Computed values

Formula	Space group	System	Method	Result	experiment
La₂CoO₄	P4₂/ncm	temperature: 300	r2SCAN+U	share of the heat-carrying phonons' scattering that is by four-phonon collisions at 300 K by the Boltzmann equation in r2SCAN+U 9.7 %; free path beyond which half of the heat is carried at 300 K by the Boltzmann equation in r2SCAN+U 8.0 nm; rise in the lattice thermal conductivity in r2SCAN+U at 300 K with one isotope of each element 0.19 %	-
silver metagermanate (Ag₂GeO₃)	P2₁2₁2₁	-	r2SCAN	calculated band gap 0.41 eV	Ag2GeO3 (phase not stated): band gap 1.8 eV
CdSb₂F₈	C2/c	-	optB86b-vdW	calculated band gap 3.77 eV	-
HfRh₂	Pnma	-	r2SCAN	calculated band gap 0.00 eV	-
B3 magnesium telluride	-	-	r2SCAN	electronic permittivity 4.96; lowest optical vibration at Γ 238 cm⁻¹; highest vibration at Γ, with the longitudinal shift 288 cm⁻¹	-
Ca₃Ir₄Ge₄(111) surface	I-43m	-	r2SCAN	surface energy 1.41 J/m2	-
TaNb₂VTe₈	P-3m1	-	r2SCAN	formation energy -0.46 eV/atom	-
Pb₂ZrS₄(110) surface	Pbam	-	r2SCAN	surface energy 0.25 J/m2	-
Cu₂SiSe₂S	Cmc2₁	-	B3LYP	calculated least direct gap 2.22 eV; calculated band gap with spin-orbit coupling 1.96 eV; density 4.56 g/cm³; energy above competing phases 26 meV/atom	-
samarium zirconate (Sm₂Zr₂O₇)	Fd-3m	-	r2SCANh	density 6.63 g/cm³; energy above competing phases -4 meV/atom	density 6490 kg/m³
nitryl tetranitratoaurate (Au(NO₂)(NO₃)₄)	P2₁/c	(10-1) slab	r2SCAN	surface energy 0.13 J/m2	-
magnesium metaphosphate (MgP₂O₆)	C2/c	(110) slab	r2SCAN	surface energy 0.62 J/m2	-
Na₇Cd₅(100) surface	C2/m	-	r2SCAN+rVV10	surface energy 0.44 J/m2	-
hexagonal Y2O2S	P-3m1	(01-11) surface	r2SCAN	ionization potential 5.40 eV	-
Na2PdH2	I4/mmm	-	r2SCAN	calculated band gap 0.00 eV	-
WSi(103) surface	P4/nmm	-	r2SCAN	surface energy 2.76 J/m2	-